DFT results

DFT (PBEsol) run on rutile GeO2 [P42/mnm], interstitial Na, in the lowest form on its migration path (remark: not checked against measurements) finished: defect relaxation volume in charge state +1 at E_F = E_VBM = 13.5 Å³, relaxation volume ΔV_rel of the +1 charge state, Fermi energy at the conduction band edge = 21.8 Å³
HSE06 hybrid DFT run on beta-Si3N4 [P6_3/m], gold interstitial defect (Au_i), lowest-energy configuration for each charge state (remark: not checked against measurements) finished: defect relaxation volume for q = 0 = 5.2 Å³